{"compound": "Ag₄CdMg₃", "space_group": "Im-3m", "method": "PBEsol", "formation energy from the elements [eV/atom]": -0.21}